MnVO₄ (space group Imma)
functional: r²SCAN+U
gravimetric heat capacity at constant volume (298 K): 0.634 J/g·K

Sr2AuN (space group R-3m)
functional: r²SCAN
gravimetric heat capacity at constant volume (298 K): 0.242 J/g·K

ordered Bi₂Te₁.₅Se₁.₅ (space group R3m)
functional: r²SCAN+rVV10
gravimetric heat capacity at constant volume (298 K): 0.168 J/g·K

SrDy2S4 (space group Pnma)
functional: r²SCAN
gravimetric heat capacity at constant volume (298 K): 0.301 J/g·K

K₂Li₃FeO₄ (space group P2₁/c)
functional: r²SCAN+U
gravimetric heat capacity at constant volume (298 K): 0.898 J/g·K

Ca₃Ga₃SbSi₂O₁₄ (space group P321)
functional: r²SCAN
gravimetric heat capacity at constant volume (298 K): 0.559 J/g·K

Na₃Co(NO₂)₆ (space group R3̄)
functional: r²SCAN+U
gravimetric heat capacity at constant volume (298 K): 0.904 J/g·K

BaSr₂CaSb₂O (space group I4mm)
functional: r²SCAN+rVV10
gravimetric heat capacity at constant volume (298 K): 0.272 J/g·K